* TiPt2Al, (110) film, about 8 Å thick, with In for the outermost Al: r²SCAN magnetic moment 0.18 μB/atom
* Mn2CoAl2B2 (Cmmm): r2SCAN+rVV10 magnetic moment 0.16 μB/atom